hexagonal C2GeNb4Sb (space group P-6m2, #187), (11-20) slab, 8.2 Å thick film
functional: r2SCAN
mean nearest-neighbour (NN) spacing: 2.289 Å
film thickness (nucleus to nucleus): 7.517 Å
closest atom–atom distance: 2.072 Å